Calculated properties

Si in Fd-3m, interstitial B at the 90° Shockley partial, Burgers vector 1/6⟨112⟩, line along ⟨110⟩, glide plane (111), core structure: glide set, with the single-period reconstruction, one defect per 15.4 Å of line; r2SCAN meta-GGA (remark: not checked against measurements); charge transition level ε(0/-1) at the dislocation core, relative to the bulk VBM 0.41 eV; +1/-1 charge-state transition energy in the bulk crystal, away from the dislocation, referenced to the bulk valence band edge 0.64 eV
amorphous In-Ga-Zn oxide (In:Ga:Zn = 10:1:1), O atom (bonded to 2 Ga and 1 Zn; 2.84 Å from the defect) at an O vacancy holding two H (charge 0; as two H on metals; the missing O was bonded to 2 In, 1 Ga and 1 Zn; nearest metals Ga at 2.2 Å, Zn at 2.2 Å, In at 2.2 Å, In at 2.3 Å and In at 3.6 Å); r2SCAN meta-GGA (remark: not checked against measurements; a learned potential made the glass; with the core hole its sign may differ); O 1s XPS binding energy shift (initial-state approximation) referenced to the mean of all O sites in the defect-free film 0.41 eV; defect-induced initial-state shift in the O 1s binding energy of the same atom -0.01 eV
CH3CC adsorbed on the Al/Sc termination of Al3Sc(111); RPBE//rev-vdW-DF2 (remark: the same calculation in rev-vdW-DF2 missed its lab check); formation energy referenced to gas-phase CH4 and H2 4.42 eV
adsorbed layer of H atoms on Al-terminated Al3Ta(110), 1.4 nm² cell; rev-vdW-DF2 (remark: not checked against measurements; at best metastable in rev-vdW-DF2; lies above a mixture of thinner and denser layers in rev-vdW-DF2); ΔE_f per adsorbate at 21.5 nm^-2 vs. H2(g), mean -0.02 eV
ZnO, F–vacancy defect pair (F_O–V_Zn), charge 0, spin 1/2, about C1 symmetry, nucleus: O with 3 Zn at 2.00 to 2.01 Å, with the most spin; DD-PBE0 on HSE06 geometries; a_iso(¹⁷O) -52.1 MHz; oxygen-17 anisotropic hyperfine constant b, defined by A∥ = a + 2b -123 MHz; ¹⁷O NQCC -12.8 MHz; Voronoi spin population of the atom 0.835 electrons
gas-phase ion-pair formation e⁻ + CoCp(C2H4) → Co(C2H4)⁺ + Cp⁻ + e⁻; ωB97M-V//ωB97X-D3(BJ) (remark: not checked against measurements); thermochemical onset at 0 K 8.18 eV
gas-phase dissociative electron attachment e⁻ + SbCl2(OMe) → SbCl(OMe)⁻ + Cl; PBE0-D3(BJ)//ωB97X-D3(BJ) (remark: not checked against measurements); thermochemical onset at 0 K 2.10 eV
Pca2₁ ZrO2 with 6.25% Sc on cation sites, compensated by vacancies on 1.56% of O sites, (111) film at -1% biaxial strain, one quasi-random Zr30Sc2O63 cell; r2SCAN meta-GGA (remark: not checked against measurements); a-axis lattice parameter 5.249 Å; b-axis length 5.048 Å; lattice constant c 5.100 Å